ordered In0.4Sc0.6N (C2/m), at the lattice parameters of Y2Sc3N5 by LC-ωPBE → calculated Eg 7.1 eV
Cd1 K2 O4 Zr1 (I-4), at the lattice parameters of K2CdTiO4 by hybrid DFT (HSE06) → calculated Eg 4.3 eV
PtCd3 (C2/m) by DFT (LDA) → density of electronic states g(E) within roughly 0.2 eV on either side of the Fermi level 0.351 states/eV per atom, avg. Fermi velocity vF 8.826 10⁵ m/s
Br2 Cl4 Ge1 Rb1 Sc1 (C2) by PET-OMat-S (machine-learned potential) → atomic volume 34 Å3/atom
Li1 O1 P1 Sr2 (P4/mmm) by DFT-PBEsol → min. optical phonon freq. at Γ (imag. as negative) 67.24 cm-1
S2 Se2 Sn1 Ti1 (C2) by PBEsol+DMFT → largest paramagnetic-state d-shell local moment at long times 0.000 μB, instantaneous d-shell moment (maximum over sites) 1.476 μB
SrRhGe3 (I4mm), at 5 GPa by DFT (r2SCAN) (remark: without LO-TO splitting) → highest optical phonon frequency at Γ 258 cm-1
BaC2 (C2/c) by DFT-PBEsol → atomic volume 23 Å3/atom
N2 Ti1 W1 (Pmm2) by DFT (LDA) → calculated Eg 0.0 eV
ordered Cd0.2Zn0.8Se0.2Te0.8 (R3m), biaxial ε∥ = -1.2%, (10-10) plane by Stillinger-Weber (force field) (remark: without LO-TO splitting) → highest optical phonon frequency at Γ 303 cm-1
Ga1 Hf1 V1 (Imma) by r2SCAN+SOC → atomic volume 16 Å3/atom
Ga2 N3 Sc1 Zr6 (C2/m) by DFT-PBEsol (remark: without LO-TO splitting) → highest optical phonon frequency at Γ 540 cm-1